Task: estimate the DFT-r2SCAN result for Ti3In [Pm-3m].
Answer: largest local moment 1.25 μB, μ_0M 0.72 T, magnitude of the spin polarization at the Fermi level 27 % and min(E_non-FM) − E_FM 22 meV per magnetic atom